Q: What does LC-ωPBE-D3(BJ)/SMD//B3LYP-D4 give for the aqueous cleavage of the Al-Sb bond of Al(OH)2(H2O)-SbH2 (a cluster model of AlSb) by HCl (3 further explicit waters, etchant at 1 mol/L, its parts already together, a path on which the metal first binds the new group) (remark: this method missed its lab check; the metal has fewer neighbors than in many solids, so may react far more easily than its film; the metal may hold too few waters; ωB97M-V's barriers on metals are below measured ones)?
A: The largest free energy barrier at 25 °C measured from the reactants or any preceding minimum is 42.1 kJ mol⁻¹ and the log10 k (Eyring, per bond, k in s⁻¹, 25 °C, 1 M preassociated etchant) is 5.4.

Q: What does rev-vdW-DF2//r²SCAN+rVV10 give for (diethylamino)trimethylsilane adsorbed on amorphous Si3N4 surface with 4.3 NH2 nm⁻² and 4.3 NH nm⁻² (lateral cell area: 1.16 nm²) (remark: not checked against measurements; one patch of a glass that a learned potential made; the slab has a lower form)?
A: The adsorption energy for molecular (undissociated) adsorption, negative if favorable is -0.72 eV.

Q: What does DFT-PBEsol give for the [1-11]-oriented step edge on the (110) face of Mo [Im-3m] (obtained from the unreconstructed stepped (5 4 -1) surface with single-layer steps and 11.5 Å terraces) (remark: the same calculation in r2SCAN+rVV10 missed its lab check)?
A: The formation energy per step-edge period is 455 meV and the ledge energy per unit length is 168.1 meV/Å.

Task: estimate the scalar-relativistic r²SCAN result for an isolated pair of neutral Cu and Ir atoms (lowest electronic state found, spin-unrestricted).
Answer: 2M_S at R = 1.4 Å 0.00, 2M_S at R = 1.5 Å 0.00, 2M_S at R = 1.6 Å 2, 2M_S at R = 1.8 Å 2, 2M_S at R = 2 Å 2 and 2M_S at R = 2.2 Å 2

Q: What does r²SCAN with a full core hole give for an O atom (neighbours Ga at 1.95 Å (which has 5 O), In at 2.06 Å (5 O), In at 2.10 Å (6 O)) in amorphous InGaZnO_x (In/Ga/Zn molar ratio 3/1/2) (non-defective cell, melt-quench realization 1, spectrum broadened by 1 eV, photon energies calibrated using the experimental ZnO peak) (remark: such values missed their lab check; a learned potential made the glass)?
A: The O K-edge absorption threshold (taken at a cross-section of 0.25 Mb) is 531.58 eV, the intensity-weighted mean energy of the O K-edge absorption (528–548 eV) is 538.31 eV, the E_peak (O K-edge XAS, peak 1 of 2) is 534.7 eV and the O K-edge NEXAFS peak energy (2nd peak out of 2) is 540.0 eV.

Q: What does transition-state theory on r²SCAN+rVV10 give for the reaction Ru(dmbd)(CO)2* + H2 → Ru(dmbd)(CO)2(H2) (which leaves the surface) on Ru(dmbd)(CO)2* on a-Al2O3 (7.2 OH per nm²), formed via Ru(dmbd)(CO)3 → Ru(dmbd)(CO)2* + CO (1.11 nm² slab cell, gas phase at 10 Pa) (remark: not checked against measurements; one patch of a glass that a learned potential made; the slab has a lower form)?
A: The lg(k_des/s⁻¹) for gaseous product desorption, T = 250 °C is 11.4 and the decadic logarithm of the reaction probability per incident molecule at 250 °C is -7.8.

Q: What does ωB97M-V/C-PCM//B3LYP-D4 give for the aqueous cleavage of the Ge-H bond of Ge(GeH3)2(OH)-H (a cluster model of germanium) by HF2⁻ (3 further explicit waters, etchant at 1 mol/L, associative path) (remark: this method missed its lab check; ωB97M-V's barriers for Ge and SiGe are far above those from measured etch rates)?
A: The largest free energy barrier at 25 °C measured from the reactants or any preceding minimum is 120.0 kJ mol⁻¹ and the base-10 logarithm of the per-bond Eyring rate in s⁻¹ at 25 °C and an etchant concentration of 1 mol L⁻¹ is -8.2.

Task: estimate the DFT-PBEsol result for zirconium-doped wurtzite Zn0.67Mg0.33O (2.08% of the cation sites) with 2.08% compensating cation vacancies (fully relaxed, single Zn30Mg16ZrO48 SQS, single domain) (remark: not checked against measurements).
Answer: stress-form piezoelectric constant (e33) 1.74 C m⁻², stress-form piezoelectric constant (e31) -0.57 C m⁻², stress-form piezoelectric constant (e15) -0.40 C m⁻² and effective e31 of a clamped film -1.77 C m⁻²

Task: estimate the rev-vdW-DF2 result for the W_Ir defect 2.2 Å below the Ir(111) surface.
Answer: height of W relative to the top atomic plane of the clean surface -2.12 Å, W displacement from the ideal lattice site 0.06 Å, distance between W and the closest Ir atom 2.64 Å, partial charge on W from Bader analysis 1.29 e and maximum relaxation distance of any host atom 0.04 Å

Task: estimate the rev-vdW-DF2 result for CO adlayer on Al-terminated Al3Ta(110) (simulation cell of 1.4 nm² in the surface plane).
Answer: average net Bader charge on each adsorbate at 12.9 nm^-2 -0.60 e

Q: What does ωB97M-V//PBE0-D3(BJ) give for the gas-phase reaction TaF5(NCMe) → TaF5 + MeCN (NCMe: acetonitrile) (remark: not checked against measurements)?
A: The enthalpy of bond dissociation at 298 K is 91.3 kJ mol⁻¹, the Gibbs free energy of reaction at 298 K and 1 bar is 48 kJ mol⁻¹, the Gibbs free energy of reaction at 500 K and 1 bar is 16 kJ mol⁻¹ and the Gibbs free energy of reaction at 700 K and 1 bar is -14 kJ mol⁻¹.

Q: What does PBEsol on HSE06 geometries give for Ni substituting for Si in 4H-SiC [P6_3mc] (4H polytype, charge 0, spin 1, on the hexagonal site of Si, about Cs symmetry, nucleus: Ni with 4 C at 1.95 to 1.97 Å, part of the defect and with the most spin)?
A: The Voronoi spin population of the atom is 0.890 electrons.

Task: estimate the r²SCAN-D4//PBE0-D3(BJ) result for the gas-phase reaction Ni(iPr-fmd)2 → Ni(iPr-fmd) + iPr-fmd (iPr-fmd: N,N'-diisopropylformamidinato) (remark: not checked against measurements; a ground state's spin is unsure).
Answer: enthalpy of bond dissociation at 298 K 354.9 kJ mol⁻¹

Task: estimate the r²SCAN+rVV10 result for GaN (wurtzite), Mg content 25% and Hf content 25% of cation sites (no applied stress, one quasirandom Ga24Mg12Hf12N48 supercell, single-domain homogeneous reversal by way of the h-BN-type structure) (remark: not checked against measurements).
Answer: energy barrier to polarisation reversal, ΔEb 115.5 meV per formula unit, energy offset of the reversed-polarization state from the starting state, without dopant migration -1.7 meV per formula unit and ferroelectric polarization Ps along c, half of the total reversal 2P_s 109.3 μC cm⁻²

Task: estimate the ωB97M-V//ωB97X-D3(BJ) result for gaseous Co(SiH2Cl)Cl.
Answer: 2S+1 (ground state) 4

Task: estimate the r²SCAN on HSE06 geometries result for the N–Mg complex (N_O–Mg_Si) in alpha-quartz SiO2 (charge 0, spin 1/2, about C1 symmetry, nucleus: O with 2 Si at 1.60 to 1.62 Å, 2.76 Å from the atom with the most spin).
Answer: quadrupolar coupling constant χ of oxygen-17 -5.38 MHz and Voronoi spin population of the atom 0.015 electrons